Computed values

| crystal | symmetry | system | functional | remark | result |
|---|---|---|---|---|---|
| orthorhombic PdNiGe2 (100) | No. 31 | film thickness 7.1 Å | MS2 | - | electronic DOS in a window of about ±0.2 eV centered on the Fermi energy 0.473 states/eV per atom |
| rhombohedral PbSiGe2 | No. 160 | - | PBE | - | electronic DOS in a window of about ±0.2 eV centered on the Fermi energy 0.151 states/eV per atom; Fermi velocity averaged over the Fermi surface 6.003 10⁵ m/s |
| hexagonal Fe3Sn (0001) | No. 194 | film thickness 8.5 Å | LDA (VWN) | - | electronic DOS in a window of about ±0.2 eV centered on the Fermi energy 0.775 states/eV per atom; DOS spin polarization near EF -31.24 %; largest atomic spin magnetic moment 2.302 Bohr magnetons |
| MnZnTe2 | - | (10-10) film, about 11 Å thick, with S for the outermost Te | PW91 | - | electronic DOS in a window of about ±0.2 eV centered on the Fermi energy 0.482 states/eV per atom; DOS spin polarization near EF 23.32 %; largest atomic spin magnetic moment 3.944 Bohr magnetons |
| trigonal Pt2NiCuAl5 (11-20) | No. 156 | film thickness 6.1 Å | PBEsol | - | electronic DOS in a window of about ±0.2 eV centered on the Fermi energy 0.520 states/eV per atom |
| Si3C | R3m | (11-20) surface, 8.2 Å film | LDA | - | electronic DOS in a window of about ±0.2 eV centered on the Fermi energy 0.290 states/eV per atom |
| monoclinic Co2CuAl (001) | No. 15 | film thickness 8.3 Å | optB86b-vdW | - | electronic DOS in a window of about ±0.2 eV centered on the Fermi energy 1.047 states/eV per atom; DOS spin polarization near EF -48.12 %; largest atomic spin magnetic moment 1.338 Bohr magnetons |
| orthorhombic TiNbO4 | No. 65 | - | PBE | - | electronic DOS in a window of about ±0.2 eV centered on the Fermi energy 0.568 states/eV per atom |
| beta-LiPb (110) | No. 221 | film thickness 17.6 Å | PBE+SOC | doubtful | electronic DOS in a window of about ±0.2 eV centered on the Fermi energy 0.362 states/eV per atom |
| beta1-NiZn (110) | No. 123 | film thickness 5.7 Å | PBEsol | doubtful | electronic DOS in a window of about ±0.2 eV centered on the Fermi energy 0.491 states/eV per atom |
| CoNiAl2 | P4/mmm | - | PBE | - | electronic DOS in a window of about ±0.2 eV centered on the Fermi energy 0.458 states/eV per atom; Fermi velocity averaged over the Fermi surface 4.923 10⁵ m/s; DOS spin polarization near EF 21.99 %; largest atomic spin magnetic moment 0.529 Bohr magnetons |
| trigonal TiMoN2 (10-10) | No. 164 | film thickness 4.9 Å | PBEsol | - | electronic DOS in a window of about ±0.2 eV centered on the Fermi energy 0.516 states/eV per atom |
| orthorhombic TiSi (010) | No. 65 | film thickness 6.3 Å | vdW-DF-cx | - | electronic DOS in a window of about ±0.2 eV centered on the Fermi energy 0.752 states/eV per atom |
| monoclinic MgPt2Al (001) | No. 4 | film thickness 14.9 Å | WC | doubtful | electronic DOS in a window of about ±0.2 eV centered on the Fermi energy 0.338 states/eV per atom |
| Li3Ga2 | R-3m | - | PBEsol | - | electronic DOS in a window of about ±0.2 eV centered on the Fermi energy 0.184 states/eV per atom |
| cubic AgCdSb | No. 216 | - | PBEsol | - | electronic DOS in a window of about ±0.2 eV centered on the Fermi energy 0.314 states/eV per atom; Fermi velocity averaged over the Fermi surface 9.212 10⁵ m/s |